First-principles data

- ordered Ge0.75Si0.25 (#156), [1-100], [0001] shear strain component = +3.6%: PET-OMAD-S (machine-learned potential) (remark: without LO-TO splitting) highest Γ-point phonon frequency 389 cm-1